Calculated properties

Q: What does r²SCAN give for Ca1 Mg1 P2 Sr1 in Cmc21, #36?
A: The crystallographic density Dx is 2.85 g/cm3, the ΔE vs. competing phases is -16 meV atom⁻¹ and the energy of cohesion is 3.74 eV/atom.

Q: What does r²SCAN give for Be1 Ca1 O2 in I-42d, #122?
A: The crystallographic density Dx is 3.33 g/cm3, the ΔE vs. competing phases is 186 meV atom⁻¹ and the energy of cohesion is 5.79 eV/atom.

Task: estimate the r²SCAN result for N4 Ti6 Zn1 in P63/mmc, #194.
Answer: crystallographic density Dx 5.32 g/cm3, ΔE vs. competing phases 66 meV atom⁻¹, energy of cohesion 5.92 eV/atom and DOS at the Fermi level 0.59 per eV per atom

Q: What does r²SCAN give for C3 V2 Zr2 in C2/m, #12?
A: The crystallographic density Dx is 6.12 g/cm3, the ΔE vs. competing phases is 4 meV atom⁻¹, the energy of cohesion is 7.04 eV/atom and the DOS at the Fermi level is 0.40 per eV per atom.